Calculated properties

According to MACE-MPA-0 (machine-learned potential), a nanosheet of ZrTi2HfSe7Te has an enthalpy of mixing from the two-dimensional end members Hf3ZrSe7Te and Ti3ZrSe7Te of the same structure type of 5.655 meV/atom.